Compound	System	Method	Remark	Result
Si(100) contacted by PtSi, with interfacial Be	-	r²SCAN with HSE06 band edges	this method failed its lab check	electron Schottky barrier 0.72 eV; hole Schottky barrier 0.40 eV
Fm-3m Al(100) on Ibam SiSe2(010)	-	r²SCAN+rVV10 with HSE06 band edges	this method failed a lab check: a barrier's change between two metals on one substrate	electron Schottky barrier 0.60 eV; hole Schottky barrier 2.06 eV
MgCu2-type YPt$_2$(111) on top of orthorhombic Ag$_2$SeO$_4$(001)	-	r²SCAN+rVV10 with HSE06 band edges	this method failed a lab check: a barrier's change between two metals on one substrate	electron Schottky barrier -0.10 eV; hole Schottky barrier 2.13 eV
hexagonal La$_{10}$Si$_8$O$_3$(10$\bar{1}$0) on top of monoclinic SrNb$_2$O$_6$(101)	-	r²SCAN+rVV10 with HSE06 band edges	this method failed a lab check: a barrier's change between two metals on one substrate	electron Schottky barrier 0.19 eV; hole Schottky barrier 4.32 eV
Si(110) contacted by CoIn$_3$	-	r²SCAN with HSE06 band edges	this method failed its lab check	electron Schottky barrier 0.63 eV; hole Schottky barrier 0.48 eV
Ti2AlN on InP(001)	-	r²SCAN with HSE06 band edges	this method failed a lab check: a barrier's change between two contacts on one III–V crystal; this method failed a lab check: a barrier's change between two nitrides or other such compounds on Si or Ge	electron Schottky barrier 0.34 eV; hole Schottky barrier 0.99 eV
a-Ti$_{0.7}$Ga$_{0.3}$O$_{1.35}$N$_{0.34}$–4H-SiC interface	-	r²SCAN with hybrid band edges	a learned potential made the glass; this method failed a lab check: barrier for electrons	electron barrier height -0.404 eV
Ga_Si substitutional impurity at the Pt$_2$Si(001)∥Si(001) interface	sheet concentration of 1.69×10¹⁴ atoms/cm²	hybrid DFT (HSE06)	another sort of site lies lower; an idealized interface; the same calculation in r2SCAN failed its lab check	n-type Schottky barrier Φ$_{Bn}$ 0.46 eV; Schottky barrier height to p-type material, φ$_{Bp}$ 0.69 eV